Within DFT-PBEsol, Hf₂ZrTiO₈ [Pmm2, #25] (ε_biax = -2% in the (001) plane) is found to have a hole effective mass mh* harmonically averaged over directions of 2.889 m0, an E(ε) − E(0) of 5.333 meV per atom and an average in-plane stress (σxx + σyy)/2 (tensile > 0) of -2.175 GPa. HfSeTe [P6₃mc, #186] was studied in DFT (r2SCAN), where its calculated smallest direct gap equals 0.905 eV.